We ran HSE06 on Al_i in c-elemental silicon (charge +2, spin 1/2, about Td symmetry, nucleus: Si with 4 Si at 2.36 to 2.43 Å and 1 Al at 2.77 Å, 2.77 Å from the atom with the most spin, mean of 6 alike) (remark: the isotropic part lacks core polarization) and found that its ²⁹Si isotropic hf coupling (Axx + Ayy + Azz)/3 is -24.1 MHz and its A_dip(²⁹Si) (A∥ = A_iso + 2A_dip) is -1.04 MHz.
When the (O_C + Vac_Si) complex in 3C-carborundum (3C polytype, charge 0, spin 1, about C3v symmetry, nucleus: Si with 4 C at 1.83 to 1.91 Å, 1.83 Å from the atom with the most spin, mean of 3 alike) is calculated with HSE06 (remark: the isotropic part lacks core polarization), the ²⁹Si isotropic hf coupling (Axx + Ayy + Azz)/3 is 12.8 MHz and the A_dip(²⁹Si) (A∥ = A_iso + 2A_dip) is 0.12 MHz.